{"formula": "O vacancy with added H and OH near the interface of SiO2 on Si(001) (model 3)", "case": "within non-crystalline SiO2, 1.8 Å from interface no. 1", "xc": "DFT (r2SCAN)", "remark": "one site in one model; a lower structure may be missing; its depth differs with its charge; not checked against measurements", "passivation reaction energy (negative = exothermic) with H2 and O2 molecules as reservoirs, EF at mid-gap of Si [eV]": -4.28, "passivation reaction energy (negative if exothermic) from H2O (Fermi level at mid-gap of Si) [eV]": -1.79}